Al4RhRu3 in P4/mmm, P4/mmm ordered phase, 33% dissimilar pairs by rVV10 -> E − E(Im-3m ordering) -3.042 meV atom⁻¹